Calculated properties

the gas-phase abstraction Ir(cod)Cp + H → Ir(cyclo[CH2CH2CHCHCH2CHCHCH])Cp + H2, cod: 1,5-cyclooctadiene | r2SCAN-D4//ωB97X-D3(BJ) (remark: the same calculation in ωB97M-V missed its lab check on activation energies) | 298 K activation enthalpy for the doublet channel measured from the separated-reactant asymptote: -16.8 kJ mol⁻¹
gas-phase dissociative ionization e⁻ + ScCl3(NMe3) → ScCl2(NMe3)⁺ + Cl + 2 e⁻ | B2GP-PLYP-D3(BJ)//ωB97X-D3(BJ) (remark: not checked against measurements) | reaction threshold energy from thermochemistry at 0 K: 11.30 eV
the reaction HI* → H* + I* on Si-terminated NbSi2(10-12) precovered with 7.8 F per nm², 1.53 nm² cell | harmonic transition-state theory on RPBE//rev-vdW-DF2 (remark: the surface itself rearranges; the layer rearranges into a lower form than its reference; the layer has a lower arrangement that the search missed; the barrier may be too high, as the path starts above the reactants' lowest state; counts from the reactant's rearranged layer; the top may be too high, as its layer is in a higher form than the reactant's; the reactant is unbound in this method, so this means little) | lg(k_fwd/s⁻¹) at 200 °C: 4.9 | lg(k_fwd/s⁻¹) at 300 °C: 6.3 | lg(k_fwd/s⁻¹) at 400 °C: 7.3
amorphous phase of In-Ga-Zn-O with 1:4:1 cation stoichiometry, O atom (bonded to 3 Ga at 1.86 to 1.94 Å), defect-free, quenched sample 6 | DFT-r2SCAN (remark: such values missed their lab check; a learned potential made the glass) | C_Q (e²qQ/h) of ¹⁷O: 6.04 MHz | electric-field-gradient (EFG) asymmetry η: 0.38
ZrO2:La (Pca2₁, 6.25% cation-site substitution, 1.56% of O sites vacant for charge balance), clamped to the polar phase's (001) plane at -1% biaxial strain, in its own lowest orientation, one quasi-random Zr30La2O63 cell | HSE06 on r2SCAN+rVV10 geometries (remark: not checked against measurements) | top of the occupied states relative to that of the polar orthorhombic Pca2_1 film, anion-aligned: 0.00 eV | anion-aligned conduction band edge, with the polar Pca21 film's conduction band edge as zero: 0.00 eV
dissociation of adsorbed CCCH2CH2C(O)O into adsorbed CCCH2CHC(O)O and H on Ir(100) | rev-vdW-DF2 (remark: this method missed its lab check) | activation barrier relative to the adsorbed reactant: 0.96 eV
a shorted capacitor of polar (Pca21) Hf0.5Zr0.5O2 (001) between Ta-ended TaN(111) electrodes, 8 cation planes thick, ordered alloy, rock-salt TaN strained to fit the film, abrupt single-domain model, polarization counted from cubic fluorite, with 1/2 O added and 1/2 H added for each outermost cation at its top interface | TASK on r2SCAN+rVV10 geometries (remark: not checked against measurements; an electrode reconstructed) | average electron barrier of the two contacts, poled up minus poled down: 0.16 eV
the aqueous oxidation of the Ge-Si bond of Ge(SiH3)2(OH)-SiH3 (a cluster model of SiGe) by H2O2 with HCl, 3 further explicit waters, etchant at 1 mol/L, its parts already together, an alternative to the lowest path found, multistep oxidation | r2SCAN-D4/SMD//B3LYP-D4 (remark: this method missed its lab check; ωB97M-V's barriers for Ge and SiGe are far above those from measured etch rates) | ΔG‡ at 25 °C (maximum rise in G from the reactants or any prior minimum): 64.7 kJ mol⁻¹
GB diffusion of Si in bcc Mo (along the Σ5(210)[001] STGB) | DFT-r2SCAN (remark: this method missed its lab check) | energy of the segregated solute minus that at its most stable site in bulk Mo: -1.40 eV
zirconium(III) nitride (ZrN) (space group Fm-3m), rhodium diffusing interstitially | DFT-r2SCAN | net atomic charge of Rh from Bader analysis, lowest-energy state: -1.32 e | Rh magnetic moment in the lowest-energy configuration: 0 μB | relaxation volume in the lowest-energy state: 24.6 Å3 | nearest rhodium-nitrogen separation in the lowest-energy state: 1.97 Å | nearest rhodium-zirconium separation in the lowest-energy state: 2.40 Å
fluorine-passivated Si(100)-2×1 surface with a single F on every dimer atom, Cl atom (bonded to Al) of intact adsorbed AlMe2Cl, coverage 0.85 per nm² | r2SCAN on r2SCAN+rVV10 geometries (remark: at best metastable, as a reacted form is lower) | ground-state Bader charge of Cl: -0.79 e | Bader charge on Cl in the core-hole state, including the charge of the hole: -0.04 e | gain in QTAIM electron population of the adsorbate due to the core hole (exaggerates the charge transfer): 0.16
wurtzite GaN with P on 8.33% of the anion sites, stress-free, Ga48P4N44 cell | r2SCAN+rVV10 (remark: not checked against measurements) | open-circuit LA velocity along c, v_L^D: 8.00 km s⁻¹
substrate-free HfO2 film with a thickness of 8 cation layers, cut parallel to the (101) plane of the polar Pca21 crystal, polar axis c, at +1.5% biaxial strain, bare | one-shot HSE06 on r2SCAN+rVV10 orbitals and geometries (remark: not checked against measurements; it may have no barrier to the lower form; only metastable; the k-mesh can miss a band edge) | electron affinity (negative polarization face): 3.18 eV | calculated electronic band gap (counting any surface states): 4.32 eV
a shorted capacitor of polar (Pca21) Hf0.5Zr0.5O2 (111) between Pt(111) electrodes, 6 cation planes thick, ordered alloy, fcc Pt strained to fit the film, abrupt single-domain model, polarization counted from cubic fluorite, with 1/2 H added for each outermost cation at its top interface, polarized away from the top interface, at the interface that the polarization points away from | r2SCAN+rVV10 (remark: not checked against measurements) | maximum vertical offset Δz of the film's O from its outermost cations (positive toward the electrode): 1.14 Å
hydrogen interstitial near the heterointerface of an amorphous Y2O3 film on amorphous SiO2, 5.6 Å into the amorphous Y2O3 from interface 2, bonded to 1 O + 1 Y at charge +1, bonded to 4 Y at charge -2, Fermi level at the VBM of amorphous Y2O3, against H2 molecules | DFT-HSE06 (remark: one site in one model; not checked against measurements) | formation energy of the +1 charge state: -2.77 eV
ditantalum silicide (Ta2Si) (space group I4/mcm), unsupported (110) film with a thickness of 1.6 nm, made, 15 atomic layers, both faces Ta-terminated and cut 0.75 Å above the next Si layer, 300 K, current along [1-1-1], by projection on atomic spheres | DFT-r2SCAN | fraction of the ballistic conductance carried by layer 13 from the top (Ta): 5.9 % | fraction of the ballistic conductance carried by layer 14 from the top (Si): 2.3 % | fraction of the ballistic conductance carried by layer 15 from the top (Ta): 9.5 %
Ga_As centre near the interface of HfO2-capped GaAs(110), 1.1 Å into the GaAs from interface 1, the upper (110) face of GaAs against HfO2, at a site bonded to 3 Ga + 1 Hf | DFT-HSE06 (remark: one site in one model) | total spin magnetisation in charge state +2: 0.00 μB | distance from the Ga atom to its nearest bonded neighbour, Ga, charge state +2: 2.436 Å | q_IAO(Ga), charge state +2: 0.21 e
copper (Cu) (space group Fm-3m), unsupported (100) film with a thickness of 1.07 nm, made, 6 atomic layers, with 7.8 Cl atoms/nm² adsorbed in an ordered layer on the top face, 300 K, current along [011], by projection on atomic spheres | DFT-r2SCAN | G_layer/G_total (ballistic, layer 6 from the top): 15.6 %
3.12 cat.% Al + 3.12 cat.% Sc co-doped tetragonal HfO2 (P42/nmc) with compensating O vacancies on 1.56% of O sites, stress-free, one quasi-random Hf30AlScO63 cell | r2SCAN+rVV10 (remark: not checked against measurements; the tetragonal cell is distorted, and is tetragonal only on average) | average ion-clamped dielectric constant ε_∞: 4.65
bulk LaCl3 (space group P63/m), etch reaction LaCl3(s) + H(Me2amd)(g) → LaCl2(Me2amd)(g) + HCl(g) (Me2amd = N,N'-dimethylacetamidinate) | RPBE//r2SCAN+rVV10 (remark: only r2SCAN+rVV10 has a lab check's verdict) | ΔE_rxn per atom removed (overall reaction): 1.79 eV
bare AlN(10-10), ordered monolayer of the phosphonic acid C12H11O3P (R-PO(OH)2 → RPO3H* + H*, R = biphenyl-4-yl, H* on a surface anion), 3.24 molecules per nm², 1 per cell | rev-vdW-DF2 (remark: this kind of calculation missed its lab check; such changes were mostly too negative; protons moved, so the layer isn't quite the equation's product) | vacuum level shift ΔE_vac on coating, excluding band bending: 1.06 eV
the reaction Ti(N(CH3)2)2Cl2* + H* → Ti(N(CH3)2)2Cl* + HCl* on Si-terminated C49-TiSi2(021) (axes a < c < b) | RPBE//rev-vdW-DF2 | E_act vs. separately adsorbed reactants: 1.46 eV
the reaction Rh(hfac)(CO)2* → Rh(hfac)(CO)* + CO* on Rh(111) precovered with 5.7 CO per nm², 1.57 nm² cell, hfac: hexafluoroacetylacetonate | r2SCAN+rVV10//rev-vdW-DF2 (remark: the same calculation in rev-vdW-DF2 missed its lab check on clean surfaces' barriers; the slab's lower magnetic state isn't used) | activation barrier relative to the adsorbed reactant: 0.38 eV | E_TS − E(gas-phase reactant): -3.14 eV | difference in gas-referenced transition-state energy between the covered and clean surfaces (covered − clean): 0.68 eV
a-Ga2O3, O atom (bonded to 3 Ga; 2.67 Å from the defect) at an O vacancy holding one H (charge -1; as H on metal; the missing O was bonded to 3 Ga; nearest metals Ga at 1.4 Å, Ga at 1.5 Å, Ga at 2.6 Å, Ga at 2.8 Å and Ga at 3.4 Å) | DFT-r2SCAN (remark: not checked against measurements; a learned potential made the glass; the structure isn't a minimum in HSE06; metals trap two of the electrons; without the cell's charged background, about 0.2 eV higher per unit of positive charge; with the core hole its sign may differ) | ΔE_B(O 1s, initial state) with respect to the pristine-film O average: -0.25 eV | initial-state O 1s core-level shift (CLS) from the same atom's binding energy in the pristine structure: -0.09 eV